Simulation summary

optB86b-vdW on r2SCAN geometries run on Zr [No. 194], interstitial iridium diffusion (remark: the same calculation in r2SCAN missed its lab check; a lower path may be missing) finished: E_saddle,max − E_sub = 1.24 eV